First-principles data

CaAu11In (C2/m) by r2SCAN meta-GGA -> interband ε2 (3 eV) 7.6, interband ε2 (5 eV) 5.0
Ca3Ru (No. 62) by r2SCAN meta-GGA -> interband ε2 (0.5 eV) 48, interband ε2 (0.75 eV) 41, interband ε2 (1 eV) 30, interband ε2 (1.25 eV) 24, interband ε2 (1.5 eV) 20, interband ε2 (2 eV) 17
cubic quadruple perovskite CaMn7O12 by r²SCAN+U -> interband ε2 (3 eV) 1.9, interband ε2 (5 eV) 6.9
Zr2Ti2Co (C2/m) by r2SCAN meta-GGA -> interband ε2 (3 eV) 18, interband ε2 (5 eV) 8.8
Mg3Zr12Zn (P4/mmm) by r2SCAN meta-GGA -> interband ε2 (0.5 eV) 78, interband ε2 (0.75 eV) 64, interband ε2 (1 eV) 55, interband ε2 (1.25 eV) 40, interband ε2 (1.5 eV) 30, interband ε2 (2 eV) 20
Sc2MgCu2Au2Al (No. 115) by r2SCAN meta-GGA -> interband ε2 (0.5 eV) 51, interband ε2 (0.75 eV) 52, interband ε2 (1 eV) 39, interband ε2 (1.25 eV) 24, interband ε2 (1.5 eV) 16, interband ε2 (2 eV) 8.8
Sr3Ni4Cu2P6 (Immm) by r2SCAN meta-GGA -> interband ε2 (3 eV) 6.1, interband ε2 (5 eV) 7.0
hexagonal diamond Sn by r2SCAN meta-GGA -> interband ε2 (0.5 eV) 3.0, interband ε2 (0.75 eV) 3.7, interband ε2 (1 eV) 4.2, interband ε2 (1.25 eV) 7.8, interband ε2 (1.5 eV) 9.6, interband ε2 (2 eV) 16